Calculated properties

When a neutral Au-on-Cu antisite (next to 12 Cu) in AuCu7 (Fm-3m) (32-atom cell) is calculated with HSE (remark: doubtful), the density of states within about 0.4 eV of the Fermi level is 0.232 states/eV per atom.
When a neutral Y vacancy (site 1 of 2) in CaY2HfAs4 (P2/m) (32-atom cell) is calculated with MS-B86bl, the density of states within about 0.4 eV of the Fermi level is 0.292 states/eV per atom.
When Co substituting for Fe (next to 8 Fe and 4 Ni) in MnFe6Pt2Ni (P4mm) (8.33% Co) is calculated with r²SCAN, the density of states within about 0.4 eV of the Fermi level is 0.751 states/eV per atom, the spin polarisation near the Fermi level is -18.35 %, the net spin moment of the cell is 40.56 μB and the largest spin moment on one atom is 3.164 μB.
When a neutral Co-on-Si antisite in Y3CoAl3Si2 (P31m) (27-atom cell) is calculated with HSE, the density of states within about 0.4 eV of the Fermi level is 0.269 states/eV per atom.
We ran GGA-PBEsol on a W-on-Mo substitution in rhombohedral V₂Mo₂Al₃ (#166) (1 out of 8) and found that its density of states within about 0.4 eV of the Fermi level is 0.607 states/eV per atom.
When Nb substituting for Ti (next to 9 Pd and 5 Ti) in Ti3Pd5 (P4/mmm) (1 in 12) is calculated with HSE (remark: doubtful: this method may have relaxed the cell to another structure than the given one), the density of states within about 0.4 eV of the Fermi level is 0.474 states/eV per atom.
When a neutral C interstitial in Ca2PtAl3 (R-3m) (24-atom cell) is calculated with rev-vdW-DF2, the density of states within about 0.4 eV of the Fermi level is 0.446 states/eV per atom.
When Mg8LaZn4 (I4/mmm) is calculated with HSE12s (remark: doubtful), the density of states within about 0.4 eV of the Fermi level is 0.300 states/eV per atom.
When a Zn-on-Pt substitution in trigonal Pt₂Al₃ (#164) (Zn doping level: 3.57%) is calculated with HSE12s, the density of states within about 0.4 eV of the Fermi level is 0.146 states/eV per atom.
We ran r²SCAN+rVV10 on a neutral vacant Ta site (14-fold site) in monoclinic Zr₂Ta₃Si₄ (#14) (calculated in a cell of 36 atoms) and found that its density of states within about 0.4 eV of the Fermi level is 0.334 states/eV per atom.
We ran GGA-PBEsol on MnAuCuAl (F-43m) (remark: doubtful) and found that its density of states within about 0.4 eV of the Fermi level is 0.343 states/eV per atom and its spin polarisation near the Fermi level is -19.16 %.
When neutral antisite Sc on the Mg sublattice in cubic MgScPdNi (#216) (calculated in a cell of 32 atoms) is calculated with DFT-LDA, the density of states within about 0.4 eV of the Fermi level is 0.627 states/eV per atom.
When a K-on-Sr substitution (13-fold site) in tetragonal ordered Ba₀.₅Sr₁.₅Zn (#99) (1 out of 12) is calculated with r²SCAN+SOC, the density of states within about 0.4 eV of the Fermi level is 0.893 states/eV per atom.
When monoclinic PtCo₂CuRuAl₅ (#8) is calculated with BEEF-vdW, the density of states within about 0.4 eV of the Fermi level is 0.650 states/eV per atom and the energy of mixing from PtCo2Cu2Al5 and PtCo2Ru2Al5 in the C2/m structure is -1.837 meV/atom.
We ran r²SCAN on a Ni-on-Pt substitution in monoclinic MoPt₄ (#12) (1 out of 24) and found that its density of states within about 0.4 eV of the Fermi level is 0.885 states/eV per atom.
When triclinic Ni₃AuSn₂Sb (#1) is calculated with HISS, the density of states within about 0.4 eV of the Fermi level is 0.304 states/eV per atom.